[LAK on r²SCAN geometries] amorphous In-Ga-O with In:Ga = 3:1, In atom (bonded to 6 O; 3.19 Å from the defect) at interstitial H (charge -1; as a hydroxyl; nearest metals In at 2.6 Å, In at 2.6 Å, In at 3.2 Å, Ga at 3.2 Å and In at 3.3 Å) (remark: such values missed their lab check, which had only other elements; a learned potential made the glass; it may ionize in a larger cell; metals trap two of the electrons, and in HSE06 such forms are almost never as stable as charge +1): ¹¹⁵In quadrupolar coupling constant C_Q = -182 MHz
[HSE06 on r²SCAN geometries] amorphous InGaZnO4 (cooled at 270 K/ps), In atom (bonded to 6 O at 2.12 to 2.33 Å), defect-free, quenched sample 5 (remark: such values missed their lab check, which had only other elements; a learned potential made the glass): ¹¹⁵In quadrupolar coupling constant C_Q = -212 MHz
[LAK on r²SCAN geometries] a-InGaZnO (In:Ga:Zn = 2:1:2), In atom (bonded to 5 O; to 6 O without the defect; 3.16 Å from the defect) at an O vacancy (charge 0; the missing O was bonded to 2 Ga and 1 Zn; nearest metals Ga at 1.4 Å, Ga at 1.7 Å, Zn at 2.0 Å, Zn at 3.0 Å and In at 3.2 Å) (remark: such values missed their lab check, which had only other elements; a learned potential made the glass): ¹¹⁵In quadrupolar coupling constant C_Q = -275 MHz
[LAK on r²SCAN geometries] amorphous In2O3, In atom (bonded to 5 O; 2.37 Å from the defect) at an O vacancy holding one H (charge +1; as H on metal; the missing O was bonded to 3 In; nearest metals In at 1.6 Å, In at 2.2 Å, In at 2.4 Å, In at 3.1 Å and In at 3.8 Å) (remark: such values missed their lab check, which had only other elements; a learned potential made the glass; includes a lasting rearrangement of the glass): ¹¹⁵In quadrupolar coupling constant C_Q = 144 MHz
[LAK on r²SCAN geometries] a-InGaZnO (In:Ga:Zn = 2:2:1), In atom (bonded to 6 O; 3.41 Å from the defect) at interstitial H (charge +1; as a hydroxyl; nearest metals Ga at 2.3 Å, Ga at 2.5 Å, Ga at 2.5 Å, In at 2.6 Å and Zn at 3.0 Å) (remark: such values missed their lab check, which had only other elements; a learned potential made the glass): ¹¹⁵In quadrupolar coupling constant C_Q = 155 MHz
[HSE06 on r²SCAN geometries] amorphous In-Ga-Zn oxide (In:Ga:Zn = 2:1:1), In atom (bonded to 5 O at 2.10 to 2.21 Å), defect-free, quenched sample 4 (remark: such values missed their lab check, which had only other elements; a learned potential made the glass): ¹¹⁵In quadrupolar coupling constant C_Q = -207 MHz
[DFT (r2SCAN)] a-InGaZnO (In:Ga:Zn = 4:2:3), In atom (bonded to 5 O at 2.05 to 2.24 Å), defect-free, quenched sample 3 (remark: such values missed their lab check, which had only other elements; a learned potential made the glass): ¹¹⁵In quadrupolar coupling constant C_Q = 232 MHz, electric field gradient asymmetry parameter = 0.71
[HSE06 on r²SCAN geometries] amorphous In-Zn oxide (In:Zn = 5:1), In atom (bonded to 5 O at 2.06 to 2.34 Å), defect-free, quenched sample 2 (remark: such values missed their lab check, which had only other elements; a learned potential made the glass; the sign means little, as η is near 1): ¹¹⁵In quadrupolar coupling constant C_Q = -234 MHz
[LAK on r²SCAN geometries] a-InGaZnO (In:Ga:Zn = 4:1:1), In atom (bonded to 5 O and 1 H; to 5 O without the defect; 2.09 Å from the defect) at interstitial H (charge -1; as H on metal; nearest metals In at 1.9 Å, In at 2.1 Å, In at 2.9 Å, In at 3.0 Å and Zn at 3.4 Å) (remark: such values missed their lab check, which had only other elements; a learned potential made the glass; usually not the lowest form at this charge; the sign means little, as η is near 1): ¹¹⁵In quadrupolar coupling constant C_Q = -248 MHz
[HSE06 on r²SCAN geometries] amorphous In-Zn-O with In:Zn = 2:1, In atom (bonded to 5 O; 3.51 Å from the defect) at an O vacancy holding two H (charge +2; as one H on metal and a hydroxyl; the missing O was bonded to 4 In; nearest metals In at 2.1 Å, In at 2.2 Å, In at 2.7 Å, In at 3.1 Å and In at 3.5 Å) (remark: such values missed their lab check, which had only other elements; a learned potential made the glass): ¹¹⁵In quadrupolar coupling constant C_Q = 355 MHz
[LAK on r²SCAN geometries] amorphous In-Ga-Zn oxide (In:Ga:Zn = 5:1:3), In atom (bonded to 5 O; 3.28 Å from the defect) at interstitial H (charge -1; as H on metal; nearest metals Zn at 1.7 Å, Zn at 1.8 Å, Zn at 1.9 Å, In at 3.3 Å and In at 3.3 Å) (remark: such values missed their lab check, which had only other elements; a learned potential made the glass; usually not the lowest form at this charge): ¹¹⁵In quadrupolar coupling constant C_Q = -271 MHz